DFT results

C16H11IO (P1, #1) by HSE06+D3 → volume 11.2 Å³ per atom
GeI3 (R-3, #148), -3% biaxial strain in the (10-10) plane by rev-vdW-DF2 → volume 40.5 Å³ per atom